First-principles data

r²SCAN on HSE06 geometries run on 4H-SiC (space group P63mc), F on C's site, 4H polytype, charge 0, spin 1/2, on the quasi-cubic site of C, about Cs symmetry, nucleus: Si with 4 C at 1.89 to 1.90 Å, 2.65 Å from the atom with the most spin, mean of 2 alike (remark: the isotropic part lacks core polarization) finished: isotropic hyperfine interaction with the ²⁹Si nucleus = -9.18 MHz, ²⁹Si anisotropic hyperfine parameter b (with A∥ = a + 2b) = -1.68 MHz
DFT-LDA run on tetragonal (P42/nmc) Hf0.5Zr0.5O2 with Y on 12.5% of the cation sites and compensating vacancies on 3.12% of the O sites, clamped to the polar phase's (001) plane at 0% biaxial strain, in its own lowest orientation, one quasi-random Hf14Zr14Y4O62 cell (remark: not checked against measurements; the tetragonal cell is distorted, and is tetragonal only on average) finished: mean electronic dielectric constant = 5.18
ωB97M-V//ωB97X-D3(BJ) run on gas-phase dissociative electron attachment e⁻ + Si(OMe)3(OAc) → Si(OMe)3⁻ + OAc (remark: not checked against measurements) finished: E_th (thermochemical, 0 K) = 4.02 eV
ωB97M-V/SMD//B3LYP-D4 with 12 explicit outer waters run on reaction of [Ni(H₂O)₆]²⁺ with H₂PO₂⁻ in water to give [Ni(H₂PO₂)(H₂O)₅]⁺ and H₂O, ligand, in any protonation state: hypophosphite (remark: this method missed its lab check; the method's mean absolute error on like measurements is 1.8 log units) finished: log stability constant (log₁₀ K) at 25 °C = 2.7, standard reaction Gibbs energy at 25 °C = -15.3 kJ mol⁻¹
rev-vdW-DF2 run on SiCl₃OH on the Ru/Si-terminated CsCl-type RuSi(110) surface (remark: this method missed its lab check on binding energies) finished: Gibbs free energy change on adsorption (harmonic) at 200 °C and 10 Pa = 0.73 eV, Gibbs free energy change on adsorption (harmonic) at 300 °C and 10 Pa = 1.00 eV, Gibbs free energy change on adsorption (harmonic) at 400 °C and 10 Pa = 1.25 eV
r²SCAN on PBEsol geometries run on RuAl (space group Pm-3m), randomly placed interstitial C atoms, 6.1 per 100 lattice sites finished: density of states at the Fermi level = 0.50 states/(eV atom)
rev-vdW-DF2//r²SCAN+rVV10 run on bare Cu2O(111), reaction Cu(OCH3)* + H* (on O) → Cu vacancy holding 1 H + Cu(OCH3)(g) at a top Cu atom (originally bonded to 1 O), 1.24 nm² cell (remark: not checked against measurements; its electronic state is in doubt) finished: energy required for desorption of the etch product = 3.01 eV
ωB97M-V/SMD//B3LYP-D4 run on aqueous reaction SiF-NH + H2O (Si–N cleavage, assisted by H₃PO₄) at a corner of the Si3N4 model cage Si₄(NH)₆ with H termination of the other corners, 1 M etchant, 3 more waters treated explicitly, associative channel (remark: this method missed its lab check) finished: free energy of the product complex with respect to the isolated reactants at 25 °C = -120.1 kJ mol⁻¹
HSE06 ΔSCF on r²SCAN+rVV10 geometries run on non-crystalline SiO₂ carrying 4.1 OH per nm² of surface, Cl atom (in a molecule with no bond to the surface; bonded to Hf; accepting 2 H bonds from O) of intact adsorbed HfCp2Cl2, at a coverage of 0.69/nm² (remark: its lab check passed, but had no case like this; one small patch, and a learned potential made the glass; the surface is metastable, as it has a lower form) finished: Cl 2p3/2 BE (vs. E_vac of the adsorbate-free surface, one-point calibration to experiment) = 204.48 eV
r²SCAN+rVV10 run on wurtzite GaN alloyed with Sr and Si at 4.17% and 4.17% of the cation sites, respectively, zero external stress, random alloy modelled by one Ga₄₄Sr₂Si₂N₄₈ SQS, no domain walls (remark: not checked against measurements) finished: e33 = 0.77 C/m2, e31 = -0.40 C/m2, e15 = -0.34 C/m2, piezoelectric modulus e31,f of a laterally clamped film = -0.61 C/m2
r²SCAN on HSE06 geometries run on baddeleyite-type HfO₂, Sn_Hf–V_O complex, net charge -1, electron spin 1/2, host O site with 3 bonds to Hf averaging 2.08 Å, symmetry close to C1 finished: summed spin population Σρ(Hf) = 0.29 electrons, summed spin population Σρ(O) = 0.34 electrons, summed spin population Σρ(Sn) = 0.37 electrons
transition-state theory with Eckart tunneling on ωB97M-V//ωB97X-D3(BJ) run on gas-phase reaction Al(CH3)3 + Si(OH)(CH3)(OSiH3)2 → Al(OSi(CH3)(OSiH3)2)(CH3)2 + CH4, second reactant: a molecular model of a silanol beside a methyl; surface modeled: a low-k organosilicate (remark: not checked against measurements; overstated, as the saddle lies below the reactants) finished: log10 of the reaction efficiency k/k_coll at 100 °C in the high-pressure limit = -3.2, log10 of the reaction efficiency k/k_coll at 200 °C in the high-pressure limit = -4.0, log10 of the reaction efficiency k/k_coll at 300 °C in the high-pressure limit = -4.5, log10 of the reaction efficiency k/k_coll at 400 °C in the high-pressure limit = -4.8
rev-vdW-DF2 run on ring-C6 adsorbed on Al/Co-terminated CoAl(110), ring-C6: a ring of bare carbon atoms finished: minimum bond length from adsorbed-species carbon to surface cobalt = 1.92 Å, minimum bond length from adsorbed-species carbon to surface aluminum = 2.24 Å, longest C-C bond length in the adsorbate = 1.44 Å
rev-vdW-DF2//r²SCAN+rVV10 run on GaAs(110) clean surface, reaction PH3(g) → PH2* + H* (dissociative adsorption; PH2 goes to the Ga atom and H to the As atom) at two top atoms that surface each other across a trough (bare Ga and bare As), in-plane supercell area 1.35 nm² (remark: r2SCAN+rVV10 missed its lab check on barriers) finished: transition-state energy relative to the adsorbed state = 0.63 eV, transition-state energy relative to the separated reactants = -0.03 eV, reverse activation barrier E_a(rev) = 0.13 eV
ωB97M-V/SMD//B3LYP-D4 run on first intermediate in the aqueous cleavage of the Si-N bond of Si(NH2)3-NHSi(NH2)3 (a cluster model of silicon nitride) by F⁻, 3 further explicit waters, etchant at 1 mol/L, associative path; at this point: adduct finished: Si-N Wiberg bond order (bond to the leaving group) = 0.72, central Si atomic charge (IAO) = 1.73 e, IAO charge on the leaving N = -1.19 e, Wiberg bond index of the newly formed Si–F bond = 0.39
LAK on r²SCAN geometries run on low-density amorphous InGaZnO₄ (5.53 g/cm³), Ga atom (bonded to 4 O; 3.25 Å from the defect) at interstitial H (charge +1; as a hydroxyl; nearest metals Zn at 2.6 Å, In at 2.7 Å, In at 2.8 Å, Ga at 3.2 Å and Ga at 3.2 Å) (remark: such values missed their lab check; a learned potential made the glass; includes a lasting rearrangement of the glass; the sign means little, as η is near 1) finished: gallium-71 quadrupolar coupling C_Q = -14.0 MHz
CCSD(T)//PBE0-D3(BJ) run on gas-phase reaction GeCl4(C2H4) → GeCl4 + C2H4 (remark: not checked against measurements; a ligand is only loosely held) finished: enthalpy of bond dissociation at 298 K = 4.8 kJ mol⁻¹
GGA-PBEsol run on Rh(111) with Ta in a quarter of its top layer (remark: the added element's arrangement is assumed) finished: d-band center ε_d (top-layer Rh, vs. E_F) = -1.88 eV, d-band center ε_d (top-layer Ta, vs. E_F) = 0.26 eV
HSE06 hybrid DFT run on zinc-blende SZn (space group F4̄3m), Oᵢ, at the lowest point of the migration energy curve (remark: not checked against measurements) finished: relaxation volume (charge state -2, electron reservoir at the VBM) = 12.0 Å3, V_rel (q = -2, E_F = CBM) = -8.3 Å3
RPBE//r²SCAN+rVV10 run on Si(111) surface with each topmost Si atom bonded to one H atom, etch step H2O2(g) → H2O (near the surface, with no covalent bond to it) + O (on a further Si and a further H), with the surface's Si-H parted (the first reaction of H2O2 near the Si-Si back bond of (*Si)Si(OH)3; once the site has reacted with 2 H2O), A_cell = 1.15 nm² (remark: r2SCAN+rVV10 missed its lab check on barriers; another bond may react more easily) finished: intrinsic activation barrier (referenced to the adsorbed reactants) = 0.68 eV, transition-state energy relative to the separated reactants = 0.48 eV, backward barrier = 4.65 eV
r2SCAN meta-GGA run on NTi (space group Fm3̄m), under uniaxial compression along [111], all other stress components relaxed finished: transverse strain perpendicular to the loading direction and to [11̄0] at 21% compressive strain = 8.2 %, transverse strain perpendicular to the loading direction and to [11̄0] at 22% compressive strain = 8.9 %
scalar-relativistic r²SCAN run on isolated neutral Cr–Os diatomic system, lowest state identified, spin-unrestricted SCF finished: net number of unpaired electrons at 1.3 Å = 2, net number of unpaired electrons at 1.4 Å = 2, net number of unpaired electrons at 1.5 Å = 2, net number of unpaired electrons at 1.6 Å = 2
r2SCAN meta-GGA run on amorphous In-Ga-O with In:Ga = 2:1, Ga atom (bonded to 4 O at 1.83 to 1.93 Å), defect-free, melt-quenched sample 2 (remark: such values missed their lab check; a learned potential made the glass; the sign means little, as η is near 1) finished: gallium-71 quadrupolar coupling C_Q = -16.4 MHz, EFG tensor asymmetry = 0.91
DD-PBE0 run on an interstitial O2 molecule in amorphous In-Ga-Zn oxide (In:Ga:Zn = 3:1:2), mean over sites beside voids (remark: a learned potential made the glass; not checked against measurements, and a related check on crystals missed) finished: (0/2−) level's depth below the conduction band minimum = 0.81 eV, (0/−) level's depth below the conduction band minimum = 0.87 eV, (−/2−) level's depth below the conduction band minimum = 0.66 eV